Simulation summary

## SnIn3La2 in Cm
DFT-HSE06 results
average volume per atom: 28.3 Å^3/atom